Calculated properties

Within r2SCAN+rVV10, tetragonal LiAlGeSe4 (I-4, tetragonal) is found to have a density of 4.03 g/cm³, an energy above competing phases of 12 meV/atom and a cohesive energy of 3.72 eV/atom. orthorhombic perovskite KHgF3 was studied in r²SCAN, where its density equals 5.73 g/cm³ and its cohesive energy equals 2.96 eV/atom. Within r²SCAN, monoclinic Ca3Cu4Si2 (C2, monoclinic) is found to have a volume of 18.3 Å³/atom. Within r²SCAN, orthorhombic Mn3Ge2Sb (Cmcm, orthorhombic) is found to have a calculated band gap of 0.00 eV.